Calculated properties

glassy InGaZnO4, O atom (bonded to 1 In and 2 Ga; 2.71 Å from the defect) at interstitial H (charge -1; as a hydroxyl; nearest metals Ga at 2.2 Å, Zn at 2.4 Å, Ga at 2.4 Å, In at 2.9 Å and Ga at 3.0 Å) / HSE06 on r2SCAN geometries (remark: such values missed their lab check; a learned potential made the glass; metals trap two of the electrons, and in HSE06 such forms are almost never as stable as charge +1; includes a lasting rearrangement of the glass) / quadrupole coupling C_Q of ¹⁷O 4.49 MHz